## AlCuNi2 (P4/mmm, No. 123), slab: large
RPBE results
DFT-RPBE adsorption energy E_ads of C: 2.53 eV
DFT-RPBE adsorption energy E_ads of O: 0.02 eV
RPBE adsorption energy difference E_ads(C) − E_ads(O): 2.51 eV

## ScPtGa2 (Cmcm), (112) surface, slab: large
RPBE results
DFT-RPBE adsorption energy E_ads of C: 2.10 eV
RPBE Ead(CO): -0.67 eV
RPBE ΔΔE_ads (C − CO): 2.77 eV